Simulation summary

We ran HSE06 hybrid DFT on trigonal Ga11TlSb12 (P3m1) and found that its computed band gap is 0.6 eV. When cubic Sc2MgO4 (100) (Fd-3m) is calculated with r²SCAN+rVV10, the semilocal ionisation energy is 6.09 eV and the semilocal electron affinity is 1.65 eV. We ran r²SCAN+U on orthorhombic WTeO6 (Imma) and found that its computed band gap is 2.9 eV. When trigonal BiGeBO5 (11-20) (P3_1) is calculated with r2SCAN meta-GGA, the surface energy is 0.6 J/m2. When double perovskite NbCoSr2O6 (Fm-3m) is calculated with r2SCAN meta-GGA, the magnetic moment is 0.0 μB/atom. We ran r2SCAN meta-GGA on triclinic MgSb2O5 (P-1) and found that its magnetic moment is 0.0 μB/atom. When rhombohedral AgGaC2O6 (10-14) (R-3) is calculated with r²SCAN+rVV10, the surface energy is 0.7 J/m2. We ran r2SCAN meta-GGA on rhombohedral MoSi62Sb (R3m) (remark: the magnetic order is undecided) and found that its magnetic moment is 0.0 μB/atom. When Cs8Mg32Sb3As21 (P4mm) is calculated with the study of doping limits (r²SCAN, against HSE06's band edges), the n-type doping limit below the conduction-band bottom is -0.35 eV. When trigonal zinc metagermanate (P3_112) is calculated with r2SCAN meta-GGA, the bulk modulus is 167 GPa. We ran r2SCAN meta-GGA on tetragonal Al3AgBa (I4mm) and found that its formation energy is -0.3 eV/atom. When Ni replacing Cu in tetragonal CuLi5S3 (I-4m2) is calculated with the study of a defect (r²SCAN, against HSE06's band edges), the defect's formation energy in mid-gap, under the growth that favours it is 0.96 eV. We ran r2SCAN meta-GGA on the (112) surface of Mn8Co13As8 (I-4m2) and found that its surface energy is 1.5 J/m2. When LaBiOS2 (P21/m) is calculated with r²SCAN+D4, the density is 6.18 g/cm³. When orthorhombic AlLaSr2O5 (Ima2) is calculated with HSE06 hybrid DFT, the computed band gap is 5.5 eV. When trigonal TaZrAlSr3O9 (P3m1) is calculated with HSE06 hybrid DFT, the computed least direct gap is 5.05 eV and the computed band gap with spin-orbit coupling is 4.80 eV.